DFT results

| formula | symmetry | case | functional | remark | result |
|---|---|---|---|---|---|
| Ca2TiPt3Si4 | #115 | neutral silicon interstitial, 30-atom simulation cell | r2SCAN | - | largest shift of a host atom 1.444 Å |
| SnPtS2Se2 | #8 | nanosheet, 1 layer thick | HSE06+D3 | - | calculated smallest direct gap 2.171 eV |
| Sc25Cd2N27 | #166 | large pair separation | BEEF-vdW | doubtful: it includes the strain energy of another functional's geometry | interaction energy of the pair (negative for attraction) -0.003 eV |
| Ga8P3As5 | R3m | neutral As vacancy (site 1 of 5), 48-atom cell | GAM | doubtful: the moment doesn't fit the electron count, so bands are partly filled on this k-mesh | net spin moment of the cell 0.874 μB; largest spin moment on one atom 0.104 μB |
| Mo3MnAl2C2 | #156 | - | PET-OMat-S (machine-learned potential) | - | bulk modulus 174 GPa |
| CoPd2 | Immm | (001) surface, 4.0 Å film | PBEsol | - | work function 4.71 eV |
| lithium niobate-type magnesium metatitanate | - | iridium substitutional on magnesium, substitution level 1/8 | r2SCAN+rVV10 | doubtful: it includes the strain energy of another functional's geometry | substitution energy 7.13 eV |
| Y3Ru2In (101) | #123 | 9.8 Å thick film | optB86b-vdW | doubtful: it includes the strain energy of another functional's geometry | surface energy 1.78 J/m² |
| NaBi3O4Br2 (110) | #38 | 5.9 Å thick film | HSE06 | - | surface energy 0.50 J/m² |
| Zr6CoSi2 | #157 | neutral interstitial oxygen, 27-atom simulation cell | HSE06 | - | density of states within about 0.4 eV of the Fermi level 0.713 states/eV per atom |
| CaYO4 (010) | #8 | 3.7 Å thick film | SOGGA | doubtful: it includes the strain energy of another functional's geometry | surface energy 0.97 J/m² |
| Y3GaN | #221 | - | LDA | - | density of states within about 0.4 eV of the Fermi level 0.391 states/eV per atom |